Simulation summary

NH2NH adsorbed on Ir(100)
functional: rev-vdW-DF2
shortest bond from adsorbate N to surface Ir: 2.05 Å
N-H bond length within the adsorbate: 1.03 Å
N-N bond length within the adsorbate: 1.47 Å